Simulation summary

cubic hafnium vanadate (Pa3̄), substitutional In impurity at the vanadium site (In_{V}), substitution level 1/8 by r2SCAN+D3(BJ)-ATM → total spin magnetic moment of the cell 2 μB, maximum local spin moment 0.535 μB
CsKMgPb (P2₁/m), substitutional Li impurity at the Mg site (LiMg), substitution level 1/8 by hybrid DFT (HSE06) → total spin magnetic moment of the cell 1 μB
Ba2CuO2F (R-3m), neutral Ba vacancy, 42-atom cell by r2SCAN+D3(BJ)-ATM → total spin magnetic moment of the cell 2 μB, maximum local spin moment 0.263 μB
B20 cobalt monosilicide, substitutional Mn impurity at the Si site (MnSi), substitution level 1/16 by vdW-DF-cx (remark: doubtful: the moment doesn't fit the electron count, so bands are partly filled on this k-mesh) → total spin magnetic moment of the cell 3.386 μB, maximum local spin moment 3.091 μB
aluminum orthoniobate (P2/c), substitutional Zn impurity at the Al site (ZnAl), substitution level 1/8 by DFT (r2SCAN) → total spin magnetic moment of the cell 1 μB, maximum local spin moment 0.082 μB
GdNbO4 (C2/c), Ag substituting for Nb, 1 in 4 by DFT (r2SCAN) → total spin magnetic moment of the cell 28 μB, maximum local spin moment 6.919 μB
potassium manganese trichloride (I4/mcm), substitutional S impurity at the Cl site (SCl) (2-fold site), substitution level 1/24 by r2SCAN+rVV10 → total spin magnetic moment of the cell 1 μB, maximum local spin moment 4.484 μB
YGe₂NbO₈ (I4̄m2), substitutional Fe impurity at the Ge site (FeGe) (site 1 of 2), substitution level 1/6 by SOGGA (remark: doubtful) → total spin magnetic moment of the cell 4 μB
RbPS3 (Immm), neutral P vacancy, 40-atom cell by DFT (r2SCAN) → total spin magnetic moment of the cell 1 μB, maximum local spin moment 0.243 μB
Zn₃Al₂Se₆ (R3), substitutional Bi impurity at the Se site (BiSe) (site 1 of 4), substitution level 1/24 by EV93 → total spin magnetic moment of the cell 0.986 μB, maximum local spin moment 0.277 μB
Pb₂FeNbO₆ (Amm2), neutral O monovacancy (VO) (next to 2 Fe), periodic cell with 30 atoms by DFT (PBEsol) (remark: not the ground state; doubtful) → total spin magnetic moment of the cell 10.9 μB
cubic double perovskite strontium aluminum tantalate, substitutional Ir impurity at the Ta site (IrTa), substitution level 1/4 by DFT (r2SCAN) → total spin magnetic moment of the cell 2 μB, maximum local spin moment 1.094 μB
chalcopyrite CuGaSe2 (I-42d), Hf substituting for Ga, 25% Hf by rSCAN → total spin magnetic moment of the cell 0.956 μB, maximum local spin moment 0.427 μB
NaO (P63/mmc), neutral Na vacancy (site 2 of 2), 32-atom cell by LDA+U → total spin magnetic moment of the cell 1 μB, maximum local spin moment 0.112 μB
Y₃CuSiSe₇ (P6₃), substitutional I impurity at the Se site (ISe) (site 2 of 3), substitution level 1/14 by DFT (r2SCAN) (remark: doubtful) → total spin magnetic moment of the cell 0.376 μB, maximum local spin moment 0.071 μB
GaAl₂P₂As (I4̄m2), substitutional Pb impurity at the Al site (PbAl), Pb doping level: 10% by MGGAC → total spin magnetic moment of the cell 0.993 μB, maximum local spin moment 0.129 μB